We ran BSE on r2SCAN on SrS2 (I4/mcm) and found that its linear dichroism of the S K edge is 0.51 Mb and its depth of the S K edge's first peak under the conduction band by the Bethe-Salpeter equation is 2.4 eV.
When Sn2K2S5 (C2/c) is calculated with BSE on r2SCAN, the linear dichroism of the S K edge is 0.39 Mb and the depth of the S K edge's first peak under the conduction band by the Bethe-Salpeter equation is 1.0 eV.
We ran BSE on r2SCAN on α-P4S4 (C2/c) and found that its linear dichroism of the S K edge is 0.66 Mb and its depth of the S K edge's first peak under the conduction band by the Bethe-Salpeter equation is 1.5 eV.
When Pt2CuS4 (P2/m) is calculated with BSE on r2SCAN, the linear dichroism of the S K edge is 0.20 Mb and the depth of the S K edge's first peak under the conduction band by the Bethe-Salpeter equation is -0.2 eV.
When Sb2AsS2 (C2/m) is calculated with BSE on r2SCAN, the linear dichroism of the S K edge is 0.20 Mb and the depth of the S K edge's first peak under the conduction band by the Bethe-Salpeter equation is -1.1 eV.
When NaKSO4 (P3m1) is calculated with BSE on r2SCAN, the linear dichroism of the S K edge is 0.60 Mb and the depth of the S K edge's first peak under the conduction band by the Bethe-Salpeter equation is 2.1 eV.
When Au2AlBS4 (I-4) is calculated with BSE on r2SCAN, the linear dichroism of the S K edge is 0.05 Mb and the depth of the S K edge's first peak under the conduction band by the Bethe-Salpeter equation is -0.9 eV.
When Al2Zn5S8 (I-4m2) is calculated with BSE on r2SCAN, the linear dichroism of the S K edge is 0.04 Mb and the depth of the S K edge's first peak under the conduction band by the Bethe-Salpeter equation is -0.4 eV.